Calculated properties

palmierite-type Ba3Nb2O8 (R-3m), Hf substituting for Nb, 1 in 4 by AM05 -> total spin magnetic moment of the cell 1 μ_B, largest single-site spin moment (m_max) 0.262 μ_B
SnMg2SiAs4 (I-4, #82) by DFT (PBEsol) -> average volume per atom 25.4 Å³ per atom
Co2IrTi3 (P4/mmm, #123) by MACE-MPA-0 (machine-learned potential) (remark: doubtful: it relaxed to a cell whose proportions differ from the given one's by over 8%) -> Voigt–Reuss–Hill shear modulus 34.17 GPa, aggregate Young's modulus Y (VRH) 96.15 GPa, C11 205.1 GPa, C12 180.8 GPa, C13 154.0 GPa, C33 181.7 GPa
ordered W0.4Mo0.6Se2, substitutional Te on the Se site (Te_Se) (site 2 of 5) in a sheet, 1 out of 20 by r2SCAN meta-GGA -> theoretical largest energy gap near the Fermi level 1.523 eV, theoretical highest occupied to lowest unoccupied eigenvalue gap 1.523 eV
magnesium sulphate (MgSO4) (I41/amd, #141), (110)-oriented surface, 11.6 Å thick by r²SCAN+rVV10 -> E_vac − E_VBM 8.29 eV
BeZn3S4 (P-43m), Ga substituting for Zn, 1 in 12 by r2SCAN meta-GGA -> substitution energy 2.06 eV
GaAl5In2Se4S4 (Cm, #8) by r²SCAN+D3(BJ) -> average volume per atom 24.2 Å³ per atom
Al3CuZr3Ge2 (P-62m, #189) by vdW-DF3-opt2 -> electronic density of states near the Fermi level (within about 0.4 eV) 0.375 states/eV per atom
Pb4S2SeTe (P-1, #2), neutral Li interstitial defect (Li_i), supercell size: 32 atoms by r2SCAN meta-GGA -> greatest distance moved by any host atom 0.308 Å
ordered InP0.125As0.875 (Pmm2, #25), substitutional C on the As site (C_As) (site 5 of 5), 1 out of 14 by PET-OMat-S (machine-learned potential) -> substitution energy 3.13 eV
BiNi2LaSb(100) surface (P4/nmm, #129), 4.5 Å thick by DFT (PBEsol) -> work function φ 3.99 eV
Mo3GeSi5(110) surface (Imm2, #44), 12.2 Å thick by WC (remark: doubtful: it includes the strain energy of another functional's geometry) -> E_surf 2.63 J/m2
SnGeSi10 (Pmm2, #25), substitutional In on the Sn site (In_Sn), 1 out of 4 by r2SCAN meta-GGA -> a-axis lattice constant 3.913 Å, b lattice parameter 3.900 Å, lattice parameter c 16.83 Å, avg. dopant–NN distance (4 neighbors) 2.560 Å, relative change in volume per atom -0.044 %
Ti2Rh (I4/mmm), (001) surface, 9.7 Å film by HSEsol -> electronic density of states near the Fermi level (within about 0.2 eV) 1.016 states/eV per atom
AlZnAsS(11-20) surface (R3m, #160), 7.8 Å thick by DFT-LDA -> electron affinity χ 3.71 eV
SnSi4CGe4 (I-4m2, #119), neutral Si-on-C antisite (Si_C), 50 atoms per supercell, pure elements as reference by PET-OMat-S (machine-learned potential) -> E_f -2.52 eV